DFT results

Formula  Symmetry  Functional  Result
thallium zinc vanadium oxide TlZnVO4  Cc  DFT (r2SCAN)  K_0 38 GPa
lithium zinc oxide Li2Zn3O4  Cmcm  DFT (r2SCAN)  ρ 4.67 g/cc; energy relative to competing phases 36 meV per atom; cohesive energy per atom 3.83 eV/atom
Ce2Mn2Zn15 intermetallic  R-3m  DFT (r2SCAN)  ΔE_f -0.2 eV/atom
elpasolite Cs2KAlF6  -  DFT (r2SCAN)  ρ 4.25 g/cc; energy relative to competing phases -34 meV per atom; cohesive energy per atom 4.57 eV/atom